With PET-OMat-S (machine-learned potential), we obtain for Ga in Cmcm an energy relative to the Cmce structure of 13.42 meV/atom. Calculations on stishovite (SiO2) with rigid-ion Morse (force field) yield an energy relative to the Cmce structure of 161.4 meV/atom. With DFT-LDA, we obtain for SnO in P63mc (remark: doubtful: it includes the strain energy of another functional's geometry) an energy relative to the Cmce structure of 332.5 meV/atom. Calculations on hexagonal ZrTe2 in P63/mmc with PET-MAD-S 1.6 (machine-learned potential) (remark: doubtful: it includes the strain energy of another functional's geometry) yield an energy relative to the Cmce structure of 95.36 meV/atom. With PET-OMat-S (machine-learned potential), we obtain for hexagonal SnBi in P63/mmc an energy relative to the Cmce structure of 28.81 meV/atom. With rev-vdW-DF2, we obtain for tetragonal PbO an energy relative to the Cmce structure of -23.40 meV/atom.